{"formula": "gas-phase dissociative ionization e⁻ + GeEt2 → GeEt⁺ + C2H5 + 2 e⁻", "xc": "r2SCAN-D4//ωB97X-D3(BJ)", "remark": "not checked against measurements", "0 K thermochemical limit for the reaction [eV]": 9.22}